With r²SCAN, we obtain for F on C's site next to N on C's site in 4H-SiC (P63mc) (4H polytype, charge -1, C1 symmetry, atom: the defect's F, with 2 Si as neighbours) a Si–F–Si bond angle of 120 °.